Simulation summary

the loss of one O atom from adsorbed MoO(C₆H₆) to the Mo(110) surface, leaving Mo(C₆H₆)* and O*, at an oxygen precoverage of 10.7 atoms per nm² (1.12 nm² cell) was studied in harmonic transition-state theory on rev-vdW-DF2 (remark: this method missed its lab check on clean surfaces' barriers; the layer rearranges into a higher form than its reference, and a lower one may exist; the layer has a lower arrangement that the search missed; the barrier may be far too high, as the path may not begin at the reactant's lowest pose; only an estimate, as no saddle converged; may be too fast, as any rise to the separated fragments isn't counted), where its log10 of the forward rate constant in s⁻¹ (200 °C) equals -4.6, its log10 of the forward rate constant in s⁻¹ (300 °C) equals -1.6 and its log10 of the forward rate constant in s⁻¹ (400 °C) equals 0.5.

CHCHCHC(CH)CHC* + O* → CCHCHC(CH)CHC* + OH* on Ru(0001) was studied in harmonic transition-state theory on RPBE//rev-vdW-DF2, where its log10 of the forward rate constant in s⁻¹ (200 °C, per site at unit coverages) equals -2.1, its log10 of the forward rate constant in s⁻¹ (300 °C, per site at unit coverages) equals 0.6, its log10 of the forward rate constant in s⁻¹ (400 °C, per site at unit coverages) equals 2.5 and its log10 of the backward rate constant in s⁻¹ (300 °C, per site at unit coverages) equals 3.2.

Within harmonic transition-state theory on optB88-vdW//rev-vdW-DF2, the reaction NH3* + F* → NH2* + HF* on Ir(111) precovered with 13.6 F per nm² (1.03 nm² cell) (remark: the same calculation in rev-vdW-DF2 missed its lab check on clean surfaces' barriers; only an estimate, as no saddle converged; may be too fast, as any rise to the separated fragments isn't counted) is found to have a log10 of the forward rate constant in s⁻¹ (200 °C, per site at unit coverages) of 1.3, a log10 of the forward rate constant in s⁻¹ (300 °C, per site at unit coverages) of 3.4 and a log10 of the forward rate constant in s⁻¹ (400 °C, per site at unit coverages) of 4.9.

Within harmonic transition-state theory on RPBE//rev-vdW-DF2, the reaction Rh(cod)(Cp)* + O* → Rh(cyclo[CH2CH2CHCHCH2CHCHCH])(Cp)* + OH* on Rh(111) precovered with 7.6 O per nm² (1.57 nm² cell, cod: 1,5-cyclooctadiene) (remark: the layer rearranges into a higher form than its reference, and a lower one may exist; the search may have missed a lower arrangement of the layer; may be too fast, as any rise to the separated fragments isn't counted) is found to have a log10 of the forward rate constant in s⁻¹ (200 °C, per site at unit coverages) of 8.4, a log10 of the forward rate constant in s⁻¹ (300 °C, per site at unit coverages) of 9.3 and a log10 of the forward rate constant in s⁻¹ (400 °C, per site at unit coverages) of 10.0.